Calculations on the W–H complex (W_Hf–Hᵢ) in monoclinic hafnium oxide in P2₁/c, no. 14 (M_tot = 1 μ_B at q = +2, M_tot = 2 μ_B at q = +1, metastable state at q = +1) with HSE06 hybrid DFT (remark: the pair isn't bound at some charges) yield a mass-weighted displacement ΔQ between the charge states (+2/+1) of 1.71 amu^½ Å and a largest displacement of an atom between the charge states (+2/+1) of 0.11 Å.
Calculations on the W–Zn complex (W_In–Zn_Ga) in IGZO in P2/m, no. 10 (ordered cation arrangement, at the In site with 6 O nearest neighbours, mean distance 2.19 Å, net magnetization 0 μB in charge state +2 and 1 μB in charge state +1) with r2SCAN meta-GGA yield a mass-weighted displacement ΔQ between the charge states (+2/+1) of 7.43 amu^½ Å and a largest displacement of an atom between the charge states (+2/+1) of 0.54 Å.
With HISS, we obtain for O substituting for N in aluminum nitride (spin state with total moment 0 μB for defect charge +1 and 1 μB for defect charge 0) (remark: one charge is never the lowest (negative U)) a mass-weighted displacement ΔQ between the charge states (+1/0) of 1.98 amu^½ Å and a largest displacement of an atom between the charge states (+1/0) of 0.24 Å.
With HISS, we obtain for Ga substituting for Zr in monoclinic zirconia in P2₁/c, no. 14 (spin state with total moment 1 μB for defect charge 0 and 0 μB for defect charge -1) (remark: the same atoms are lower as another defect) a mass-weighted displacement ΔQ between the charge states (0/-1) of 3.50 amu^½ Å and a largest displacement of an atom between the charge states (0/-1) of 0.31 Å.
Calculations on interstitial oxygen near the interface between amorphous HfO₂ and the underlying amorphous SiO₂ (on the amorphous HfO₂ side of interface 1 at 1.3 Å, 3 Hf neighbours in the +1 state and 1 Hf + 1 Si in the -2 state) with HSE06 hybrid DFT (remark: one site in one model; a metastable level; includes a wider rearrangement of the stack; the defect moves or rebonds away from this site; not converged with the cell's size; its depth differs with its charge; this method missed its lab check; includes rebonding) yield a mass-weighted displacement ΔQ between the charge states (0/-1) of 36.7 amu^½ Å.
Calculations on N substituting for O in α-alumina (spin state with total moment 1 μB for defect charge 0 and 0 μB for defect charge -1) with HSE06 hybrid DFT yield a mass-weighted displacement ΔQ between the charge states (0/-1) of 1.45 amu^½ Å and a largest displacement of an atom between the charge states (0/-1) of 0.12 Å.
Calculations on the Al–Zr complex (Al_Si–Zr_Si) in quartz (silica) in P3₂21, no. 154 (M_tot = 2 μ_B at q = +1, M_tot = 1 μ_B at q = 0, metastable state at q = 0) with HISS (remark: it has rearranged away from the named sites; the same atoms are lower as another defect) yield a mass-weighted displacement ΔQ between the charge states (+1/0) of 14.32 amu^½ Å and a largest displacement of an atom between the charge states (+1/0) of 1.28 Å.
Calculations on Rh substituting for Ti in tetragonal strontium titanate in I4/mcm, no. 140 (spin state with total moment 2 μB for defect charge +1 and 1 μB for defect charge 0) with r2SCAN meta-GGA (remark: depends on the cell's size; may include a distortion of the host itself) yield a mass-weighted displacement ΔQ between the charge states (+1/0) of 1.56 amu^½ Å and a largest displacement of an atom between the charge states (+1/0) of 0.08 Å.